Formula & Space group & Case & Method & net magnetization [μ_B/atom] \\
\hline
CoCu$_5$ & C2/m & in the unit cell of CoNi$_5$ & DFT-LDA & 0.1 \\